[LAK] α-Zr, V(Zr) (q = 0), periodic cell with 36 atoms: density of electronic states g(E) within roughly 0.4 eV on either side of the Fermi level = 0.877 states/eV per atom